| formula | space group | case | theory | remark | result |
|---|---|---|---|---|---|
| Ga-Zn-O in the amorphous phase (Ga:Zn at. ratio 1:2) | - | O atom (bonded to 1 Ga and 2 Zn; 3.00 Å from the defect) at an O vacancy holding one H (charge +1; as H on metal; the missing O was bonded to 1 Ga and 2 Zn; nearest metals Ga at 1.7 Å, Zn at 2.0 Å, Zn at 2.1 Å, Ga at 3.0 Å and Zn at 3.4 Å) | r2SCAN | not checked against measurements; a learned potential made the glass; without the cell's charged background, about 0.2 eV higher per unit of positive charge; with the core hole its sign may differ | initial-state O 1s binding-energy shift (relative to its element's mean in the defect-free film) 0.35 eV; initial-state O 1s binding-energy shift (relative to the same atom without the defect) 0.14 eV |
| initially bare Ru(0001), after adsorbing 4.0 I per nm² | - | reaction HI(g) → I(surface) + 1/2 H2(g), 0.76 nm² cell | rev-vdW-DF2//r²SCAN+rVV10 | r2SCAN+rVV10 missed its lab check | mean reaction energy (from zero up to this coverage) -2.49 eV |
| SiH3SiH2 adsorbed on Rh(211) precovered with 5.6 Cl per nm² | - | 1.07 nm² cell | r²SCAN+rVV10//rev-vdW-DF2 | the same calculation in rev-vdW-DF2 missed its lab check on clean surfaces; a bond is so stretched that an adsorbate may be little more than its pieces; an adsorbed state may be short-lived; the slab's lower magnetic state isn't used | formation energy (against SiH4(g) and H2(g)) -2.27 eV; change in adsorption energy from the clean surface (positive if weaker) 0.71 eV |
| rutile SnO2 | P42/mnm | Cd on Sn's site, net spin 3 μB at charge +1 and 2 μB at charge 0, in a metastable form at charge 0 | DD-r²SCAN | such values missed their lab check | emission width at 0 K (electron capture at charge +1) 0.49 eV |
| layered hexagonal (held flat) GaN with Li on 2.08% of the cation sites and Ti on 4.17% of the cation sites | - | stress-free, one quasi-random Ga45Ti2LiN48 cell | r²SCAN+rVV10 | not checked against measurements | energy relative to the wurtzite phase 418.9 meV per formula unit |
| rutile TiO2 with 4 V for Ti and 1 Ti vacancy in 12 formula units | - | lowest arrangement found, stress-free, space group P1, the ideal rutile cell's axes a ≤ b | PBEsol | the same calculation in r2SCAN+rVV10 missed its lab check; the cell is polar, so this may be a frozen ferroelectric's response; undoped rutile TiO2 comes out much too soft | soft-mode frequency along a 64 cm-1; soft-mode frequency along b 64 cm-1; soft-mode frequency along c 71 cm-1; soft-mode share of the ionic permittivity along a 0.16; soft-mode share of the ionic permittivity along b 0.27; soft-mode share of the ionic permittivity along c 0.14 |
| Ga-Zn-O in the amorphous phase (Ga:Zn at. ratio 1:1) | - | Zn atom (bonded to 4 O at 1.96 to 1.99 Å), non-defective cell, melt-quench realization 4 | r2SCAN | such values missed their lab check; a learned potential made the glass | quadrupole coupling C_Q of ⁶⁷Zn -7.8 MHz; field-gradient asymmetry η 0.87 |
| monoclinic hafnia | P2₁/c | Rh atom occupying a Hf lattice site (RhHf), charge 0, spin 1/2, about C1 symmetry, nucleus: O with 1 Rh at 2.09 Å and 3 Hf at 2.17 to 2.27 Å, 2.09 Å from the atom with the most spin | HSE06 | - | net p spin on the atom (in its PAW sphere) 0.036 electrons |
| ceria (cerium dioxide) | - | Sr atom occupying a Ce lattice site (SrCe) | r2SCAN | - | Bader charge of the Sr atom (defect charge +2) 1.63 e; Bader charge of the Sr atom (defect charge 0) 1.61 e; Bader charge of the Sr atom (defect charge -2) 1.59 e |
| cleavage of N₂H₄* to 2 NH₂* on Ir(211) at 1.6 EtCp nm⁻² precoverage | - | slab area 1.82 × 10⁻¹⁴ cm² per cell | optB88-vdW//rev-vdW-DF2 | the same calculation in rev-vdW-DF2 missed its lab check on clean surfaces' barriers; any barrier to entering the layer is left out | energy of the transition state relative to the gas-phase reactant -1.45 eV |
| Ge-Si bond oxidation by H₂O₂ + NH₃ in water (SiGe, cluster model Ge(SiH₃)₃-SiH₃) | - | microsolvated by 3 additional waters, 1 M etchant with its components preassociated, oxidation via a stepwise route | r²SCAN-D4/SMD//B3LYP-D4 | this method missed its lab check; the change with temperature is unreliable; ωB97M-V's barriers for Ge and SiGe are far above those from measured etch rates | log10 of the Eyring rate per bond in s⁻¹ (80 °C, 1 mol/L of preassociated etchant) 2.8 |
| Al(111) (clean surface) | - | ordered monolayer of the carboxylic acid C11H5F17O2 (R-COOH → RCOO* + ½ H2, R = 1H,1H,2H,2H-perfluorodecyl), molecules packed at 3.63 per nm², 1 to a cell | rev-vdW-DF2 | this kind of calculation missed its lab check; such tilts were far too large | tilt of the tails from the surface normal 33 degrees |
| lithium fluoride | Fm3̄m | [110] tensile deformation with full transverse and shear relaxation | r2SCAN | past the first instability in r2SCAN | shortest Li-F distance (among the unstrained crystal's neighbours, at the highest stress) 1.86 Å; longest Li-F distance (among the unstrained crystal's neighbours, at the highest stress) 2.27 Å |
| rearranged bare-surface C54-TiSi₂(001) with 7.7 Br atoms per nm² adsorbed | - | removal of one surface atom as TiBr(g), periodic surface cell, 1.57 nm² in area | RPBE//r²SCAN+rVV10 | not checked against measurements; a rebuilt layer, which a real surface needn't reach; an upper bound | removal energy (at the easiest site found, with any ligands taken from the surface) 4.77 eV |
| zirconium nitride | Fm3̄m | stretched along [100] with all other stress components relaxed to a constant 2 GPa hydrostatic tension, stress and strain in excess of their hydrostatic values | r2SCAN | past the first instability in r2SCAN | volume change (at 10% tensile strain) 6.9 %; volume change (at 12.5% tensile strain) 8.6 %; volume change (at 15% tensile strain) 10.2 % |
| oxygen vacancy with incorporated nitrogen near the interface between amorphous Al₂O₃ and the amorphous InGaZn₄O₇ beneath it | - | within non-crystalline InGaZn₄O₇, 6.4 Å from interface no. 1 | HISS | one site in one model; the passivant doesn't stay bonded at the defect; a nearby site is lower; a lower state of another sort isn't counted; includes a wider rearrangement of the stack; the same calculation in HSE06 missed its lab check | transition level above valence band of amorphous InGaZn4O7 (+5/+3) 1.81 eV; transition level above valence band of amorphous InGaZn4O7 (+5/+2) 1.76 eV |